Simulation summary

Crystal	Space group	Case	Method	Remark	Result
rhombohedral Au5Sn	R32, No. 155	Fe dopant on an Au site (next to 9 Au and 3 Sn), 1 in 20	r2SCAN	doubtful: the k-mesh, or the interpolation on it, may be too coarse	cell length a 5.093 Å; c-axis lattice parameter 14.60 Å
In8P3As2Sb3	Cm	-	PBEsol	-	cell length a 7.551 Å; unit-cell edge length b 4.360 Å; c-axis lattice parameter 28.71 Å
monoclinic GdO2	C2/m, No. 12	S dopant on an O site (4-fold site), 1 in 16	PBEsol	-	cell length a 7.000 Å; unit-cell edge length b 3.854 Å; c-axis lattice parameter 6.190 Å; average nearest-neighbor distance at the 4-coordinate dopant site 2.536 Å; relative change in volume per atom 5.249 %
orthorhombic calcium thiosilicate	Fddd, No. 70	-	r2SCAN	-	cell length a 7.458 Å; unit-cell edge length b 12.04 Å; c-axis lattice parameter 15.10 Å